ordered Hf0.5Zr0.5O2 (#7), carbon–magnesium defect pair (CO–MgHf), polar orthorhombic phase, Hf and Zr in alternate (001) planes, charge -1, at a 3-fold site of O, C1 symmetry, local vibrational mode: the only one, mainly a stretch of O-C by r²SCAN (remark: its lab check passed, but had no case like this) → ¹²C→¹³C isotope shift of the harmonic frequency for the defect's C atom -24.4 cm⁻¹, ¹⁶O → ¹⁸O isotope shift of the harmonic frequency for an O atom 1.41 Å from the defect C atom -19.4 cm⁻¹
3C-SiC, boron–hydrogen defect pair (B_Si–H_i), 3C polytype, charge 0, C3v symmetry, local vibrational mode: the 2nd highest of 2, in a phonon gap by r²SCAN (remark: its lab check passed, but had no case like this) → Δω_harm (¹¹B→¹⁰B at defect B) 4.1 cm⁻¹
α-SnO (P4/nmm), Na on Sn's site next to interstitial H, charge 0, C1 symmetry, local vibrational mode: the 2nd highest of 3, a bend or wag of H across its bond to O by r²SCAN → harmonic frequency shift on replacing the defect's hydrogen with deuterium -253.8 cm⁻¹, ratio of harmonic wavenumbers before and after replacing the H atom in the defect with deuterium 1.380, ¹⁶O → ¹⁸O isotope shift of the harmonic frequency for an O atom 0.98 Å from the defect H atom -1.4 cm⁻¹
beta-Ga2O3, lithium–nitrogen defect pair (LiGa–NO), charge +3, at a 4-fold site of Ga and a 3-fold site of O, C1 symmetry, local vibrational mode: the highest of 3, mainly a stretch of O-N by r²SCAN (remark: its lab check passed, but had no case like this) → isotopic shift in harmonic frequency on replacing the defect's ¹⁴N with ¹⁵N -26.6 cm⁻¹, ¹⁶O → ¹⁸O isotope shift of the harmonic frequency for an O atom 1.23 Å from the defect N atom -32.4 cm⁻¹
diamond-cubic Ge (Fd-3m), Sn on Ge's site next to interstitial H, at the measured lattice, charge -1, C3v symmetry, local vibrational mode: the highest of 2, mainly a stretch of Ge-H by r²SCAN (remark: the cell may be too small) → harmonic frequency shift on replacing the defect's hydrogen with deuterium -413.1 cm⁻¹, ratio of harmonic wavenumbers before and after replacing the H atom in the defect with deuterium 1.409
ferroelectric orthorhombic HfO2, vacancy–hydrogen defect pair (V_O–H_i), charge -3, at a 3-fold site of O, C1 symmetry, local vibrational mode: the highest of 3 by r²SCAN (remark: the structure may be metastable in r2SCAN) → harmonic frequency shift on replacing the defect's hydrogen with deuterium -540.5 cm⁻¹, ratio of harmonic wavenumbers before and after replacing the H atom in the defect with deuterium 1.408
rutile SnO2 (#136), nitrogen–antimony defect pair (NO–SbSn), charge 0, Cs symmetry, local vibrational mode: the only one by r²SCAN (remark: its lab check passed, but had no case like this) → isotopic shift in harmonic frequency on replacing the defect's ¹⁴N with ¹⁵N -24.7 cm⁻¹, Δω_harm (¹⁶O → ¹⁸O at a nearby O site) -3.1 cm⁻¹
w-AlN, yttrium–nitrogen defect pair (Y_Al–N_i), charge +3, C1 symmetry, local vibrational mode: the 2nd highest of 2 by r²SCAN (remark: the structure may be metastable in r2SCAN) → isotopic shift in harmonic frequency on replacing the defect's ¹⁴N with ¹⁵N -17.9 cm⁻¹